First-principles data

* amorphous InGaZnO4 generated with a cooling rate of 3 K/ps, O atom (bonded to 2 In, 1 Ga and 1 Zn; 3.90 Å from the defect) at an O vacancy (charge 0; the missing O was bonded to 2 Ga and 1 Zn; nearest metals Ga at 1.4 Å, Zn at 1.4 Å, Ga at 2.1 Å, Zn at 3.5 Å and Zn at 3.6 Å): r2SCAN meta-GGA (remark: not checked against measurements; a learned potential made the glass; with the core hole its sign may differ) initial-state ΔBE(O 1s) vs. the O mean in the defect-free film 0.17 eV, initial-state ΔBE(O 1s) vs. the same atom without the defect 0.02 eV